{"formula": "Cs2AgCuBr5Cl", "sg": "I4mm", "xc": "SevenNet-l3i5 (machine-learned potential)", "bulk modulus [GPa]": 14}
{"formula": "Si2CN4", "sg": "Aea2", "case": "Ru substituting for Si, 1 in 8", "xc": "r2SCAN", "calculated gap between filled and empty levels [eV]": 0.804}
{"formula": "Rb2CaCl2I2", "sg": "I4/mmm", "xc": "optB88-vdW", "hole mass (harmonic mean over directions) [m_e]": 1.276}
{"formula": "orthorhombic NiSiV(1 0 0) surface", "sg": "No. 62", "case": "5.9 Å film", "xc": "r2SCAN", "density of states within about 0.2 eV of the Fermi level [states/eV per atom]": 0.679}
{"formula": "tetragonal AlBi8Pt7Yb8", "sg": "No. 115", "case": "far pair", "xc": "PBEsol", "remark": "doubtful", "interaction energy of the pair (negative for attraction) [eV]": 0.068}
{"formula": "monoclinic tungsten triselenide", "sg": "No. 11", "xc": "HSE06", "calculated band gap [eV]": 0.00}
{"formula": "tetragonal BaBiSbZn(1 0 0) surface", "sg": "No. 139", "case": "9.1 Å film", "xc": "PBEsol", "density of states within about 0.2 eV of the Fermi level [states/eV per atom]": 0.240}
{"formula": "rhombohedral HgS2Te3Zn4", "sg": "No. 160", "xc": "PBEsol", "lowest optical phonon at the zone centre (negative if imaginary) [cm⁻¹]": 18.32}
{"formula": "CuAgNb2O6", "sg": "P21", "xc": "PBEsol+U", "remark": "doubtful: it includes the strain energy of another functional's geometry", "energy of mixing from CuNbO3 and AgNbO3 in the P21/c structure [meV/atom]": 14.24}
{"formula": "Cd2SnS2Se", "sg": "P3m1", "case": "(11-20) surface, 4.0 Å film", "xc": "WC", "electron affinity [eV]": 3.38}
{"formula": "Ca2Pt4GaSi3", "sg": "P-4m2", "case": "neutral Si vacancy (4-fold site), 40-atom cell", "xc": "r2SCAN", "density of states within about 0.4 eV of the Fermi level [states/eV per atom]": 0.475}
{"formula": "monoclinic Ga2MgN4Sn", "sg": "No. 6", "case": "O_i^{0}, 32-atom cell, from the pure elements", "xc": "PBEsol", "formation energy [eV]": 0.42}
{"formula": "tetragonal CaGa3Mg", "sg": "No. 119", "xc": "r2SCAN", "formation energy [eV/atom]": -0.44}
{"formula": "BaCuO2", "sg": "P3121", "case": "neutral He interstitial, 36-atom cell, from the pure elements", "xc": "r2SCAN+D3(BJ)", "formation energy [eV]": 0.53}
{"formula": "trigonal Au2NiSb6", "sg": "No. 162", "case": "V_Au^{0}, 27-atom cell", "xc": "r2SCAN", "density of states within about 0.4 eV of the Fermi level [states/eV per atom]": 0.431}
{"formula": "tetragonal CrPPt5", "sg": "No. 123", "xc": "r2SCAN", "density of states within about 0.4 eV of the Fermi level [states/eV per atom]": 0.662, "spin polarisation near the Fermi level [%]": 63.72, "largest spin moment on one atom [μB]": 3.428}
{"formula": "triclinic N3NbTa3V2", "sg": "No. 1", "xc": "MS2", "remark": "doubtful: it includes the strain energy of another functional's geometry", "energy of mixing from TaNbN and TaVN in the Cm structure [meV/atom]": 14.17}
{"formula": "trigonal HfSe6TiZr", "sg": "No. 149", "xc": "PET-OMAD-S (machine-learned potential)", "remark": "doubtful: it includes the strain energy of another functional's geometry", "energy of mixing from Hf2TiSe6 and Zr2TiSe6 in the P-31m structure [meV/atom]": 0.422}
{"formula": "Sr3CaS4", "sg": "P4/mmm", "case": "(110) surface, 11.8 Å film", "xc": "HSE06", "mean distance to the nearest neighbour [Å]": 2.907, "distance between the film's outermost nuclei [Å]": 9.051, "shortest distance between two atoms [Å]": 2.792}
{"formula": "tetragonal GaZn2", "sg": "No. 139", "case": "Cd_Ga, 1 in 9", "xc": "r2SCAN+SOC", "density of states within about 0.4 eV of the Fermi level [states/eV per atom]": 0.227}
{"formula": "tetragonal aluminum monoxycarbide(1 1 0) surface", "sg": "No. 122", "case": "6.2 Å film", "xc": "LAK", "ionization potential [eV]": 5.46}
{"formula": "monoclinic CoGe2NiTiZr", "sg": "No. 6", "xc": "HISS", "density of states within about 0.4 eV of the Fermi level [states/eV per atom]": 0.377, "energy of mixing from Zr2CoNiGe2 and Ti2CoNiGe2 in the Pmc21 structure [meV/atom]": 19.54}
{"formula": "tetragonal CdNa2Se4Si", "sg": "No. 121", "xc": "r2SCAN", "calculated smallest direct gap [eV]": 2.504}
{"formula": "tetragonal CuGaY2(1 1 0) surface", "sg": "No. 123", "case": "4.9 Å film", "xc": "HSE06", "calculated band gap [eV]": 0.00}
{"formula": "TiNbFe4", "sg": "P-3m1", "case": "(10-10) surface, 12.1 Å film", "xc": "PBEsol", "remark": "doubtful", "magnetic moment [μB/atom]": 0.52}
{"formula": "tetragonal Ga4Ir4Sr3", "sg": "No. 121", "case": "Si_Ga, 1 in 12", "xc": "PBEsol", "substitution energy [eV]": -0.76}
{"formula": "hexagonal CrRu5", "sg": "No. 189", "xc": "revTPSS", "calculated band gap [eV]": 0.00}
{"formula": "orthorhombic InLuO3", "sg": "No. 62", "xc": "HSE06", "volume [Å³/atom]": 12.6}
{"formula": "hexagonal barium aluminate", "sg": "No. 182", "case": "H_O (5-fold site), 1 in 24", "xc": "vdW-DF2", "net spin moment of the cell [μB]": 0.926, "largest spin moment on one atom [μB]": 0.017}
{"formula": "orthorhombic AgAsS(0 0 1) surface", "sg": "No. 62", "case": "8.9 Å film", "xc": "LDA", "work function [eV]": 4.98}
{"formula": "orthorhombic AlHfZr4", "sg": "No. 38", "xc": "r2SCAN", "formation energy [eV/atom]": -0.14}
{"formula": "tetragonal RuV8", "sg": "No. 139", "xc": "r2SCAN", "density of states within about 0.4 eV of the Fermi level [states/eV per atom]": 1.188}